First-principles data

crystal  symmetry  case  lab value  method  remark  formation enthalpy [eV per atom]
HfNb3N4  C2/m  -  -  r2SCAN  -  -1.50
AlMo4Se8  No. 216  started as Imm2  -  PET-OMat-S (machine-learned potential)  doubtful: the cell's symmetry or starting geometry may have kept it from a lower structure  -0.65
GdPbZn  No. 194  -  -  SevenNet-l3i5 (machine-learned potential)  doubtful: it relaxed to a cell whose proportions differ from the given one's by over 8%  -0.36
MnAl2B6  C2/m  -  -  MACE-MPA-0 (machine-learned potential)  -  -0.13
Ge4Si3Sn  No. 25  -  -  MACE-MPA-0 (machine-learned potential)  -  0.06
Co2NiSn6  P-3m1  -  -  LDA  -  -0.08
Ba2O6SnTi  No. 225  -  -  SevenNet-l3i5+D3(BJ) (machine-learned potential)  -  -2.76
Ge3C  P-4m2  -  -  MS2  -  0.54
NbO6PbSr2  No. 123  -  -  PBEsol  -  -2.39
WMo3Te8  Imm2  -  -  LDA  -  -0.17
K2LiBiI6  Fm-3m  -  -  PET-OMAD-S (machine-learned potential)  -  -1.10
Pb3Se2SnTe2  No. 47  -  -  PET-MAD-S 1.6 (machine-learned potential)  -  -0.50
Co2Nb  No. 227  -  formation enthalpy -13.7 kcal/mol, or -0.198 eV/atom (298 K)  PBEsol  -  -0.20
Se4TaW  No. 187  -  -  r2SCAN+rVV10  -  -0.75
Al2GaInSb4  No. 115  -  -  r2SCAN  -  -0.24
Ni3S4  Fd-3m  -  formation enthalpy -301.2 kJ/mol (298 K)  r2SCAN  doubtful: it includes the strain energy of another functional's geometry  -0.49
Ni3Pd  R-3m  -  -  PBEsol  -  0.08
H12CuSiN2O6  P-1  -  -  SevenNet-0+D3(BJ) (machine-learned potential)  -  -1.07
FPZn2  No. 166  -  -  PBEsol  -  -0.62
La2Sc4InGaN8  Cmmm  -  -  PBEsol  -  -1.16
O10Ta3V  No. 38  -  -  r2SCAN  -  -2.84
HNaO5Sn2  No. 8  -  -  SCAN  doubtful: it includes the strain energy of another functional's geometry  -1.57
B2In4P3Sb3  No. 156  -  -  PBE  -  0.11
Hg4Se3Sn2Te3  No. 8  -  -  PBEsol  -  -0.20